Calculated properties

crystal; system; method; remark; effective coordination number (ECoN) of In; maximum In displacement from the ideal position [angstrom]; average W bond length [angstrom]; d_min of W bonds [angstrom]; effective coordination number (ECoN) of W; maximum W displacement from the ideal position [angstrom]
rutile-type TiO2 with 2 In and 1 W substituted on the Ti sublattice per 16-formula-unit cell; lowest-energy config. found, stress σ = 0, s.g. P1; r2SCAN+rVV10; "not checked against measurements; the rutile cell can't hold a distortion that may lower it"; 6; 0.06; 1.907; 1.851; 5.8; 0.10